- Zn2Sn2SeTe3 [R3m]: HSE (remark: doubtful: it includes the strain energy of another functional's geometry) formation energy per atom -0.29 eV per atom
- Ga2AlNAs2 [Cm]: DFT-LDA cell volume per atom 17.8 Å3/atom
- trigonal ordered Sc$_{0.5}$In$_{0.25}$Al$_{0.25}$N [P3m1, no. 156]: HSE lowest zone-centre optic mode frequency (negative when imaginary) 89.23 1/cm
- alpha-SnS, +3% biaxial strain in the (001) plane, other dimensions held: HISS calculated E$_{gap}$ 2.02 eV; vs observed: unstrained SnS (orthorhombic, Pnma): band gap = 1.08 eV
- trigonal Cd$_{2}$MgSTe$_{2}$ [P3m1, no. 156]: r²SCAN θ$_{D}$ from elastic constants 190.0 K
- rhombohedral VNa$_{3}$H$_{6}$ [R$\bar{3}$, no. 148], on the lattice of Na3CrH6: r²SCAN (remark: doubtful: the run may have ended in a false, metastable or unconverged electronic or spin state) near-Fermi-level density of states (DOS, window half-width ≈ 0.2 eV) 0.527 states/eV per atom, degree of spin polarisation around E$_{F}$ 100 %
- hexagonal Au$_{2}$Nb [P6/mmm, no. 191]: HSE lowest zone-centre optic mode frequency (negative when imaginary) 55.59 1/cm
- La2S2BrI [Pmm2]: rVV10 (remark: doubtful: it relaxed to a cell whose proportions differ from the given one's by over 8%) calculated lowest direct bandgap 2.613 eV
- rhombohedral ordered In$_{0.6}$Al$_{0.4}$As [R3m, no. 160]: r2SCAN50 calculated E$_{gap}$ 3.41 eV
- tetragonal ordered Cs$_{0.5}$Rb$_{0.5}$K$_{2}$TeH [I4/mmm, no. 139], -4.5% uniaxial strain along [110]: AK13 average high-frequency dielectric constant 3.062, direction-averaged n(0) 1.750
- MoAu3Zn2 [P4/mmm], on the lattice of MoRh3Zn2: r²SCAN near-Fermi-level density of states (DOS, window half-width ≈ 0.2 eV) 0.398 states/eV per atom, orientationally averaged unscreened plasma frequency 6.765 eV, ω$_{p}$ (basal plane) 7.394 eV, c-axis Drude plasma frequency 5.286 eV, directionally averaged resistivity–mean free path product 9.158 10⁻¹⁶ Ω m², ρ$_{0λ}$ within the basal plane 8.010 10⁻¹⁶ Ω m²
- Sc2RuCo3 [R-3m]: r²SCAN lowest zone-centre optic mode frequency (negative when imaginary) 149.2 1/cm
- Sn2Ge2SSe3 [Pm], +3% biaxial strain in the (001) plane, other dimensions held: HSE calculated E$_{gap}$ 1.49 eV
- L12 CrPt3 [Pm-3m], -0.75% biaxial strain in the (001) plane: PET-OMat-S (machine-learned potential) strain energy E$_{s}$ 1.410 meV/atom, average in-plane stress (tensile positive) -2.067 GPa
- tetragonal LiNa$_{2}$PSe$_{4}$ [I$\bar{4}$, no. 82]: AM05 (remark: doubtful: it includes the strain energy of another functional's geometry) formation energy per atom -0.74 eV per atom
- tetragonal AlNi$_{6}$Zr [P4/mmm, no. 123], at 16 GPa: r²SCAN cell volume per atom 11.1 Å3/atom
- tetragonal PtZn$_{2}$SrGe [I4mm, no. 107], on the lattice of SrMg2PtGe: GGA-PBEsol electrical resistivity at 300 K 29.5 μΩ·cm
- cubic GaCoCuSc [F$\bar{4}$3m, no. 216]: LAK (remark: doubtful: a missing or small moment may come from starting with too little spin, or none) formation energy per atom -0.19 eV per atom
- tetragonal ordered W$_{0.5}$Mo$_{0.5}$Si$_{1.25}$Ge$_{0.75}$ [I4mm, no. 107]: GGA-PBEsol cell volume per atom 13.9 Å3/atom
- trigonal B$_{3}$AlAsSb$_{3}$ [P3m1, no. 156]: HSE12s near-Fermi-level density of states (DOS, window half-width ≈ 0.2 eV) 0.113 states/eV per atom
- cubic PdRhV$_{6}$ [Pm$\bar{3}$, no. 200]: GGA-PBEsol cell volume per atom 13.3 Å3/atom
- monoclinic HfO2 [P21/c]: HSE (remark: doubtful: it includes the strain energy of another functional's geometry) formation energy per atom -3.76 eV per atom; vs observed: formation enthalpy = -1140 kJ/mol (monoclinic, 298 K)
- tetragonal Ru$_{3}$Zr$_{5}$ [P4/mmm, no. 123], -2.25% uniaxial strain along [110]: DFT-LDA near-Fermi-level density of states (DOS, window half-width ≈ 0.2 eV) 0.688 states/eV per atom, strain energy E$_{s}$ 4.466 meV/atom, σ (uniaxial, tension positive) -3.535 GPa
- rhombohedral VAgO$_{3}$ [R$\bar{3}$, no. 148]: PBE0 highest Gamma-point phonon wavenumber of the calculated cell 851.6 1/cm